Simulation summary

1. ZnIn₂TeSe₃ (space group No. 1), V_Te defect: DD-RSH-CAM transition level above valence band (+2/0) 0.54 eV, transition level below conduction band (+2/0) 1.44 eV
2. zinc oxysulphate (space group No. 11), Li_Zn defect, atomic position 2e: 0.37, 0.25, 0.26: r2SCAN with HSE06 band edges (remark: further charges may be stable) transition level above valence band (0/-1) 1.32 eV, transition level below conduction band (0/-1) 4.30 eV
3. 2H-molybdenum(IV) selenide (space group No. 194), Mo_Se defect: r2SCAN+rVV10 with HSE06 band edges (remark: The perfect crystal gains by a distortion that a defect or a carrier set off in another calculation, so it is probably unstable at 0 K, and these numbers are for the undistorted form) transition level above valence band (+1/0) 0.54 eV, transition level below conduction band (+1/0) 0.94 eV, transition level above valence band (0/-1) 0.93 eV, transition level below conduction band (0/-1) 0.55 eV
4. Sr₃MgPtO₆ (space group No. 167), V_Sr defect: r2SCAN with HSE06 band edges (remark: further charges may be stable) transition level above valence band (-1/-2) 1.16 eV, transition level below conduction band (-1/-2) 3.33 eV
5. cubic scandium(III) oxide, Ruᵢ defect: r2SCAN with HSE06 band edges (remark: further charges may be stable) transition level above valence band (+1/0) 4.40 eV, transition level below conduction band (+1/0) 1.30 eV
6. ordered ZrSe₁.₅S₀.₅ (space group No. 31), V_Se defect, 2a (0, 0.75, 0.37): r2SCAN+rVV10 with HSE06 band edges (remark: further charges may be stable) transition level above valence band (+2/+1) 0.99 eV, transition level below conduction band (+2/+1) 0.18 eV
7. CuAu-ordered GaAs₀.₅P₀.₅, P_Ga defect: hybrid DFT (HSE06) transition level above valence band (+2/+1) 0.87 eV, transition level below conduction band (+2/+1) 1.02 eV, transition level above valence band (+1/0) 1.08 eV, transition level below conduction band (+1/0) 0.81 eV, transition level above valence band (0/-1) 1.77 eV, transition level below conduction band (0/-1) 0.12 eV
8. BaZnPF (space group No. 129), V_Zn defect: hybrid DFT (HSE06) transition level above valence band (0/-2) 0.28 eV, transition level below conduction band (0/-2) 0.94 eV
9. strontium tungsten oxide (space group No. 125), Li_Sr defect: r2SCAN with HSE06 band edges transition level above valence band (0/-1) 1.49 eV, transition level below conduction band (0/-1) 3.85 eV
10. NaBS₂O₈ (space group No. 13), V_O defect, Wyckoff site 4g, x = 0.33, y = 0.34, z = 0.81: hybrid DFT (HSE06) (remark: further charges may be stable) transition level above valence band (+2/0) 2.08 eV, transition level below conduction band (+2/0) 6.17 eV
11. Si2ON2 (space group Cmc21), B on N's site: r2SCAN with HSE06 band edges (remark: further charges may be stable) transition level above valence band (-1/-2) 5.19 eV, transition level below conduction band (-1/-2) 1.42 eV
12. silver indium ditelluride (space group No. 122), V_Te defect: hybrid DFT (HSE06) (remark: further charges may be stable) transition level above valence band (+2/0) 0.19 eV, transition level below conduction band (+2/0) 0.80 eV